Simulation summary

Q: What does rev-vdW-DF2 give for the band of the Mo-O stretch of OH bonded to Mo (mixed with the motion of the slab's own bonds; one mode per cell) at the reacting site after the step O-MoCl3(OH)* + H2O → O-MoCl2(OH)2* + HCl (earlier: MoCl5 binds at O-H and loses Cl as HCl, then H2O replaces the grafted group's Cl with OH, releasing HCl) on α-cristobalite SiO2(101) with 4.9 single silanols per nm² (1.6 nm² cell) (remark: not checked against measurements; the product may have lower forms; less sure, as it couples to atoms that were held)?
A: The surface-normal component of the infrared intensity per cell is 4.0 km/mol.